PBEsol predicts that Cs2La2SSe3 (P3m1) (+1.5% biaxial strain in the (0001) plane) has a static dielectric constant of 13.

r²SCAN gives NaYOsH$_6$ (F-43m) a static dielectric constant of 11.

PBEsol gives YCuSnSe$_2$S (Cc) (-1.2% (100) biaxial strain) a static dielectric constant of 44.

r²SCAN gives Mg2BeS3 (Cc) (+3% shear strain between [010] and [001]) a static dielectric constant of 7.

PBEsol predicts that NaLaSe$_2$ (R-3m) has a static dielectric constant of 15.

r²SCAN predicts that YCuOSe (P4/nmm) (at 7.5 GPa) has a static dielectric constant of 15.

r²SCAN gives ordered ZnS$_{0.25}$Se$_{0.75}$ (P3m1) a static dielectric constant of 9.

r2SCAN+D3(BJ) predicts that K$_3$VO$_8$ (I-42m) has a static dielectric constant of 9.

r²SCAN gives CsRbAl$_2$S$_4$ (C2) (uniaxial strain ∥ [010]: -1%) a static dielectric constant of 8.

r²SCAN predicts that SiCN$_2$ (Pmn2$_1$) has a static dielectric constant of 8.

PBEsol predicts that Ca$_2$OsO$_6$ (P-3) (remark: doubtful) has a static dielectric constant of 33.

LDA predicts that Cs$_2$KRbCa$_4$Sb$_4$ (I4mm) has a static dielectric constant of 12.

PBEsol predicts that ordered Ge$_{0.5}$Si$_{0.5}$C (P-4m2) has a static dielectric constant of 11.

r²SCAN predicts that Li$_2$AlGaS$_3$Se (P1) has a static dielectric constant of 7.

PBEsol predicts that LuSi$_2$NbO$_8$ (I-4m2) has a static dielectric constant of 14.

r²SCAN gives RbYLuF$_7$ (Amm2) a static dielectric constant of 8.